According to SevenNet-l3i5 (machine-learned potential), Cu2LaO2ScTe2 [No. 99] has a lowest optical-branch frequency at the BZ center (negative for an imaginary mode) of 24.55 cm^-1. According to DFT (PBEsol), ordered CdS0.5Se0.25Te0.25 [No. 160] (under uniaxial strain of +0.75% in the [1-100] direction) has a lowest optical-branch frequency at the BZ center (negative for an imaginary mode) of 23.87 cm^-1. According to PET-OMat-S (machine-learned potential), Zn2Cd3Te5 [I-4m2] has a lowest optical-branch frequency at the BZ center (negative for an imaginary mode) of 31.41 cm^-1. According to hybrid DFT (HSE06), CdIn2S4 (cadmium indium sulfide) [No. 87] has a lowest optical-branch frequency at the BZ center (negative for an imaginary mode) of 69.66 cm^-1. According to DFT (PBEsol), AgAuCl6 [No. 148] (-1% isotropic strain within the (0001) plane) has a lowest optical-branch frequency at the BZ center (negative for an imaginary mode) of 56.80 cm^-1. According to DFT (r2SCAN), LiInTe2 (lithium indium telluride) [No. 164] (+1.5% uniaxial deformation along [11-20], cell otherwise fixed) has a lowest optical-branch frequency at the BZ center (negative for an imaginary mode) of 80.76 cm^-1. At the PET-OMAD-S+D3(BJ) (machine-learned potential) level, ordered Cs0.5Rb0.5InCl3 [No. 8] shows a lowest optical-branch frequency at the BZ center (negative for an imaginary mode) of 37.08 cm^-1. At the DFT (PBEsol) level, L12 Rh3Zr (+2.4% isotropic strain within the (111) plane) shows a lowest optical-branch frequency at the BZ center (negative for an imaginary mode) of 130.8 cm^-1. According to DFT (PBEsol), Al3AsPSb [No. 21] (under uniaxial strain of -3% in the [010] direction) has a lowest optical-branch frequency at the BZ center (negative for an imaginary mode) of 69.39 cm^-1, an orientation-averaged phonon thermal conductivity at 300 K of 20.63 W/(m K) and a κ_l,avg (300 K, no isotope scattering) of 20.86 W/(m K). According to DFT (r2SCAN), δ-tungsten carbide (+3% equibiaxial strain in (11-20), other strain components zero) has a lowest optical-branch frequency at the BZ center (negative for an imaginary mode) of 465.4 cm^-1. At the PET-OMAD-S (machine-learned potential) level, SrScAu2Ga2 [P-3m1] shows a lowest optical-branch frequency at the BZ center (negative for an imaginary mode) of 62.66 cm^-1. According to PET-OMat-S (machine-learned potential), In5As3SO2 [Pmm2] (-0.8% uniaxial strain along [100]) has a lowest optical-branch frequency at the BZ center (negative for an imaginary mode) of 19.58 cm^-1. According to DFT (r2SCAN), ScY4Zn6Zr [No. 12] has a lowest optical-branch frequency at the BZ center (negative for an imaginary mode) of 68.01 cm^-1. At the SevenNet-l3i5 (machine-learned potential) level, BaInPdSi2 [No. 107] shows a lowest optical-branch frequency at the BZ center (negative for an imaginary mode) of 50.09 cm^-1. According to DFT-LDA, Cu2GeZr [No. 225] has a lowest optical-branch frequency at the BZ center (negative for an imaginary mode) of 131.7 cm^-1. At the DFT-LDA level, AgAsIn2S2 [No. 119] (under an applied pressure of 4 GPa) shows a lowest optical-branch frequency at the BZ center (negative for an imaginary mode) of 24.21 cm^-1.